{"compound": "Cu3InSe4", "space_group": "I-42m", "system": "(100) surface, 11.2 Å film", "method": "GGA-PBEsol", "surface energy [J m⁻²]": 0.7}
{"compound": "GaAl4PAs4", "space_group": "Cm", "system": "(010) surface, 6.0 Å film", "method": "GGA-PBEsol", "surface energy [J m⁻²]": 0.9}
{"compound": "CoNiInSb", "space_group": "P21", "system": "(100) facet, 19.4 Å thick film", "method": "HSE12s", "remark": "doubtful: it includes the strain energy of another functional's geometry", "surface energy [J m⁻²]": 0.6}
{"compound": "VPd2Ag", "space_group": "P4/mmm", "system": "(110) facet, 5.9 Å thick film", "method": "MACE-MPA-0 (machine-learned potential)", "surface energy [J m⁻²]": 1.5}
{"compound": "Pd13Sn2", "space_group": "P-1", "system": "(100) facet, 9.0 Å thick film", "method": "PET-OMat-S (machine-learned potential)", "surface energy [J m⁻²]": 1.4}
{"compound": "Sc2RhPd", "space_group": "P4/mmm", "system": "(110) facet, 4.5 Å thick film", "method": "GGA-PBEsol", "surface energy [J m⁻²]": 1.4}
{"compound": "WPt8", "space_group": "I4/mmm", "system": "(001) facet, 7.8 Å thick film", "method": "HSE", "remark": "doubtful: it includes the strain energy of another functional's geometry", "surface energy [J m⁻²]": 2.3}
{"compound": "CaAu2Si2", "space_group": "I4/mmm", "system": "(100) facet, 6.5 Å thick film", "method": "r2SCAN+SOC", "remark": "doubtful: it includes the strain energy of another functional's geometry", "surface energy [J m⁻²]": 1.0}
{"compound": "Sc2SiSe", "space_group": "Cmcm", "system": "(001) facet, 3.7 Å thick film", "method": "DFT-LDA", "remark": "doubtful: it includes the strain energy of another functional's geometry", "surface energy [J m⁻²]": 1.5}
{"compound": "Cd2ZnSSe2", "space_group": "P3m1", "system": "(11-20) facet, 6.2 Å thick film", "method": "PET-OMat-S (machine-learned potential)", "surface energy [J m⁻²]": 0.3}
{"compound": "Sr2MnO3F", "space_group": "P4/nmm", "system": "(100) surface, 7.6 Å film", "method": "HSE12s", "remark": "not the ground state; doubtful: it includes the strain energy of another functional's geometry", "surface energy [J m⁻²]": 0.7}
{"compound": "TiIr2Ga", "space_group": "I4/mmm", "system": "(100) facet, 6.1 Å thick film", "method": "HSE", "remark": "doubtful: it includes the strain energy of another functional's geometry", "surface energy [J m⁻²]": 2.8}
{"compound": "Co2NiAl", "space_group": "I-4m2", "system": "(100) facet, 9.1 Å thick film", "method": "r²SCAN", "remark": "doubtful: it includes the strain energy of another functional's geometry", "surface energy [J m⁻²]": 2.3}
{"compound": "MgRuGa", "space_group": "Amm2", "system": "(100) facet, 14.7 Å thick film", "method": "GGA-PBEsol", "surface energy [J m⁻²]": 1.4}
{"compound": "IrRhZn4Si2", "space_group": "P-6m2", "system": "(11-20) surface, 6.0 Å film", "method": "GGA-PBEsol", "remark": "doubtful: the cell's symmetry or starting geometry may have kept it from a lower structure", "surface energy [J m⁻²]": 1.7}
{"compound": "In2AlN3", "space_group": "P-3m1", "system": "(10-10) surface, 8.2 Å film", "method": "CHGNet 0.3.0 (machine-learned potential)", "surface energy [J m⁻²]": 0.6}